Compound & Case & Method & Remark & Result \\
\hline
Si(OH)(NH2)2(N(SiH3)2) + H2O2 → Si(OH)(NH2)2(OOH) + SiH3(NHSiH3) (in water) & 1 M undissociated species in pure water, implicit solvent only & LC-ωPBE-D3(BJ)/SMD//B3LYP-D4 & checked against only a few measurements & reaction Gibbs energy Δ_rG at 25 °C -14.0 kJ mol⁻¹ \\
the aqueous reaction NH2OH + SiH4 → SiH3(ONH2) + H2 & undissociated molecules at 1 mol/L in pure water, no explicit solvent & LC-ωPBE-D3(BJ)/SMD//B3LYP-D4 & checked against only a few measurements & reaction Gibbs energy Δ_rG at 25 °C -39.9 kJ mol⁻¹ \\
the aqueous reaction SiF(SiH3)3 + NH2OH → SiF(ONH2)(SiH3)2 + SiH4 & undissociated molecules at 1 mol/L in pure water, no explicit solvent & ωB97M-V/SMD//B3LYP-D4 & checked against only a few measurements & reaction Gibbs energy Δ_rG at 25 °C -92.7 kJ mol⁻¹; change in electronic energy on reaction -89.6 kJ mol⁻¹ \\
aq. reaction forming InF(NH2)2(NH3) plus In(NH2)3(NH3) from HF plus In(NH2)2(NH3)(NHIn(NH2)2(NH3)) & 1 M undissociated species in pure water, implicit solvent only & LC-ωPBE-D3(BJ)/SMD//B3LYP-D4 & checked against only a few measurements; the continuum hydrates HF too weakly & reaction Gibbs energy Δ_rG at 25 °C -74.6 kJ mol⁻¹ \\
the aqueous reaction HCl + AlCl2(AsH2)(H2O) → AsH3 + AlCl3(H2O) & undissociated molecules at 1 mol/L in pure water, no explicit solvent & LC-ωPBE-D3(BJ)/SMD//B3LYP-D4 & checked against only a few measurements & reaction Gibbs energy Δ_rG at 25 °C -102.1 kJ mol⁻¹ \\
the aqueous reaction HCl + Al(OH)2(AsH2)(H2O) → AsH3 + AlCl(OH)2(H2O) & undissociated molecules at 1 mol/L in pure water, no explicit solvent & r2SCAN-D4/SMD//B3LYP-D4 & checked against only a few measurements & reaction Gibbs energy Δ_rG at 25 °C -123.0 kJ mol⁻¹ \\
reaction producing Ga(OH)2(NH2)(H2O) plus GaFCl2(H2O) from Ga(OH)2(NHGaCl2(H2O))(H2O) and HF in aqueous medium & 1 M undissociated species in pure water, implicit solvent only & DLPNO-CCSD(T)/CBS//B3LYP-D4 plus ωB97M-V/SMD solvation & checked against only a few measurements; the continuum hydrates HF too weakly & reaction Gibbs energy Δ_rG at 25 °C -33.9 kJ mol⁻¹ \\
H2O + SiF2(OH)(GeH3) → SiF2(OH)2 + GeH4 (in water) & 1 M undissociated species in pure water, implicit solvent only & ωB97M-V/SMD//B3LYP-D4 & checked against only a few measurements & reaction Gibbs energy Δ_rG at 25 °C -108.0 kJ mol⁻¹; change in electronic energy on reaction -91.2 kJ mol⁻¹ \\
aqueous reaction H14F2Si10 (SMILES F[Si]1(F)[SiH]2[SiH2][SiH]3[SiH2][SiH]([SiH2]2)[SiH2][SiH]1[SiH2]3) + HOCl → HCl + H14F2OSi10 (SMILES F[Si]1(F)O[SiH]2[SiH2][SiH]3[SiH2][SiH]([SiH2]2)[SiH2][SiH]1[SiH2]3) & 1 M undissociated species in pure water, implicit solvent only & PBE0-D3(BJ)/SMD//B3LYP-D4 & checked against only a few measurements & reaction Gibbs energy Δ_rG at 25 °C -410.0 kJ mol⁻¹ \\
aqueous reaction C6H16Si4 (SMILES C1[SiH]2C[SiH]3C[SiH]1C[SiH](C2)C3) + HF → C6H17FSi4 (SMILES C[SiH]1C[SiH]2C[SiH](F)C[SiH](C1)C2) & 1 M undissociated species in pure water, implicit solvent only & ωB97M-V/C-PCM//B3LYP-D4 & checked against only a few measurements & reaction Gibbs energy Δ_rG at 25 °C -96.9 kJ mol⁻¹ \\
HCl + Se(GeH3)(GeH2OH) → SeH(GeH3) + GeH2Cl(OH) (in water) & 1 M undissociated species in pure water, implicit solvent only & r2SCAN-D4/SMD//B3LYP-D4 & checked against only a few measurements & reaction Gibbs energy Δ_rG at 25 °C -23.2 kJ mol⁻¹ \\
CH3COOH + Ti(OH)3(OTi(OH)3) → Ti(OH)3(OC(O)(CH3)) + Ti(OH)4 (aqueous phase) & 1 M undissociated species in pure water, implicit solvent only & LC-ωPBE-D3(BJ)/SMD//B3LYP-D4 & checked against only a few measurements & reaction Gibbs energy Δ_rG at 25 °C 21.2 kJ mol⁻¹ \\
reaction producing ScCl2(OOH)(H2O) plus Sc(OH)2(NH2)(H2O) from Sc(OH)2(NHScCl2(H2O))(H2O) and H2O2 in aqueous medium & 1 M undissociated species in pure water, implicit solvent only & ωB97M-V/SMD//B3LYP-D4 & checked against only a few measurements & reaction Gibbs energy Δ_rG at 25 °C -59.8 kJ mol⁻¹; change in electronic energy on reaction -51.6 kJ mol⁻¹ \\
H2O + Al(OH)2(NH2)(H2O) → NH3 + Al(OH)3(H2O) (in water) & 1 M undissociated species in pure water, implicit solvent only & DLPNO-CCSD(T)/CBS//B3LYP-D4 plus ωB97M-V/SMD solvation & checked against only a few measurements & reaction Gibbs energy Δ_rG at 25 °C 25.6 kJ mol⁻¹ \\
S(O)2(OH)(OOH) + SiH(OH)2(GeH3) → H2SO4 + SiH(OH)2(OGeH3) (in water) & 1 M undissociated species in pure water, implicit solvent only & DLPNO-CCSD(T)/CBS//B3LYP-D4 plus ωB97M-V/SMD solvation & checked against only a few measurements & reaction Gibbs energy Δ_rG at 25 °C -501.7 kJ mol⁻¹ \\
S(O)2(OH)(OOH) + SiH4 → H2SO4 + SiH3(OH) (in water) & 1 M undissociated species in pure water, implicit solvent only & ωB97M-V/C-PCM//B3LYP-D4 & checked against only a few measurements & reaction Gibbs energy Δ_rG at 25 °C -431.3 kJ mol⁻¹ \\
aqueous reaction HOCl + H16Si10 (SMILES [SiH2]1[SiH]2[SiH2][SiH]3[SiH2][SiH]1[SiH2][SiH]([SiH2]2)[SiH2]3) → HCl + H16OSi10 (SMILES O[Si]12[SiH2][SiH]3[SiH2][SiH]([SiH2][SiH]([SiH2]3)[SiH2]1)[SiH2]2) & 1 M undissociated species in pure water, implicit solvent only & PBE0-D3(BJ)/SMD//B3LYP-D4 & checked against only a few measurements & reaction Gibbs energy Δ_rG at 25 °C -305.6 kJ mol⁻¹ \\
H2O2 + SiF(OH)(OSiH3)2 → SiF(OH)(OOH)(OSiH3) + SiH3(OH) (in water) & 1 M undissociated species in pure water, implicit solvent only & ωB97M-V/C-PCM//B3LYP-D4 & checked against only a few measurements & reaction Gibbs energy Δ_rG at 25 °C 34.3 kJ mol⁻¹ \\
Cl2 + Si(OH)2(SiH3)2 → SiCl(OH)2(SiH3) + SiH3Cl (in water) & 1 M undissociated species in pure water, implicit solvent only & ωB97M-V/C-PCM//B3LYP-D4 & checked against only a few measurements & reaction Gibbs energy Δ_rG at 25 °C -393.9 kJ mol⁻¹ \\
the aqueous reaction SiH(CH3)3 + HF → SiF(CH3)3 + H2 & undissociated molecules at 1 mol/L in pure water, no explicit solvent & PBE0-D3(BJ)/SMD//B3LYP-D4 & checked against only a few measurements; the continuum hydrates HF too weakly & reaction Gibbs energy Δ_rG at 25 °C -112.9 kJ mol⁻¹ \\
aqueous reaction HF + H16GeSi9 (SMILES [SiH2]1[SiH]2[SiH2][SiH]3[SiH2][SiH]1[SiH2][SiH]([SiH2]2)[GeH2]3) → H17FGeSi9 (SMILES F[SiH]1[SiH2][SiH]2[SiH2][SiH]([GeH3])[SiH2][SiH]([SiH2]1)[SiH2]2) & 1 M undissociated species in pure water, implicit solvent only & PBE0-D3(BJ)/SMD//B3LYP-D4 & checked against only a few measurements; the continuum hydrates HF too weakly & reaction Gibbs energy Δ_rG at 25 °C -25.2 kJ mol⁻¹ \\
aqueous reaction HF + H7FO6Si5 (SMILES F[Si]12O[SiH2]O[SiH](O[SiH2]O1)O[SiH2]O2) → H8F2O6Si5 (SMILES O[SiH2]O[SiH]1O[SiH2]O[Si](F)(F)O[SiH2]O1) & 1 M undissociated species in pure water, implicit solvent only & ωB97M-V/SMD//B3LYP-D4 & checked against only a few measurements; the continuum hydrates HF too weakly & reaction Gibbs energy Δ_rG at 25 °C -11.8 kJ mol⁻¹; change in electronic energy on reaction -49.1 kJ mol⁻¹ \\
HF + Si(OH)3(CH2F) → CH3F + SiF(OH)3 (in water) & 1 M undissociated species in pure water, implicit solvent only & DLPNO-CCSD(T)/CBS//B3LYP-D4 plus ωB97M-V/SMD solvation & checked against only a few measurements; the continuum hydrates HF too weakly & reaction Gibbs energy Δ_rG at 25 °C -159.1 kJ mol⁻¹ \\
the aqueous reaction H2O2 + Si(OH)3(OSiH3) → H2O + Si(OH)2(OOH)(OSiH3) & undissociated molecules at 1 mol/L in pure water, no explicit solvent & ωB97M-V/C-PCM//B3LYP-D4 & checked against only a few measurements & reaction Gibbs energy Δ_rG at 25 °C 24.2 kJ mol⁻¹ \\
the aqueous reaction H2O2 + Ti(OH)3(OTiF2(OH)) → TiF2(OH)(OOH) + Ti(OH)4 & undissociated molecules at 1 mol/L in pure water, no explicit solvent & DLPNO-CCSD(T)/CBS//B3LYP-D4 plus ωB97M-V/SMD solvation & checked against only a few measurements & reaction Gibbs energy Δ_rG at 25 °C 14.2 kJ mol⁻¹ \\
HF + Zn(OH)(SeH)(H2O)2 → ZnF(OH)(H2O)2 + SeH2 (in water) & 1 M undissociated species in pure water, implicit solvent only & LC-ωPBE-D3(BJ)/SMD//B3LYP-D4 & checked against only a few measurements; the continuum hydrates HF too weakly & reaction Gibbs energy Δ_rG at 25 °C 10.2 kJ mol⁻¹ \\
the aqueous reaction H2O2 + Sc(OH)2(NHScF2(H2O))(H2O) → ScF2(OOH)(H2O) + Sc(OH)2(NH2)(H2O) & undissociated molecules at 1 mol/L in pure water, no explicit solvent & DLPNO-CCSD(T)/CBS//B3LYP-D4 plus ωB97M-V/SMD solvation & checked against only a few measurements & reaction Gibbs energy Δ_rG at 25 °C -64.5 kJ mol⁻¹ \\
CH3C(O)OOH + SiF2(OH)(CH2SiH3) → CH3COOH + SiF2(OH)(OCH2SiH3) (in water) & 1 M undissociated species in pure water, implicit solvent only & LC-ωPBE-D3(BJ)/SMD//B3LYP-D4 & checked against only a few measurements & reaction Gibbs energy Δ_rG at 25 °C -297.1 kJ mol⁻¹ \\
formation of SiF(OSiH3)2(OC(O)(CH3)) and SiH3(OH) from CH3COOH and SiF(OSiH3)3 in water & 1 M undissociated species in pure water, implicit solvent only & DLPNO-CCSD(T)/CBS//B3LYP-D4 plus ωB97M-V/SMD solvation & checked against only a few measurements & reaction Gibbs energy Δ_rG at 25 °C 31.2 kJ mol⁻¹ \\
reaction producing ScCl2(OH)(H2O) plus Sc(OH)3(H2O) from Sc(OH)2(OScCl2(H2O))(H2O) and H2O in aqueous medium & 1 M undissociated species in pure water, implicit solvent only & r2SCAN-D4/SMD//B3LYP-D4 & checked against only a few measurements & reaction Gibbs energy Δ_rG at 25 °C 37.8 kJ mol⁻¹ \\
the aqueous reaction H2O2 + Hf(OH)3(NHHfF3) → HfF3(OOH) + Hf(OH)3(NH2) & undissociated molecules at 1 mol/L in pure water, no explicit solvent & ωB97M-V/C-PCM//B3LYP-D4 & checked against only a few measurements & reaction Gibbs energy Δ_rG at 25 °C -59.2 kJ mol⁻¹ \\
HCl + Ti(OH)(OSiH3)3 → SiH3(OH) + TiCl(OH)(OSiH3)2 (in water) & 1 M undissociated species in pure water, implicit solvent only & DLPNO-CCSD(T)/CBS//B3LYP-D4 plus ωB97M-V/SMD solvation & checked against only a few measurements & reaction Gibbs energy Δ_rG at 25 °C -20.0 kJ mol⁻¹ \\